Al segregated at the Σ9 (221)[1-10] symmetric tilt grain boundary in bcc Mo, most stable site, one solute atom per 0.89 nm² by r²SCAN → minimum Al-Mo distance from the solute 2.45 Å, Bader charge on the Al solute atom 1.23 e, Voronoi polyhedral volume of the Al solute atom 14.7 Å3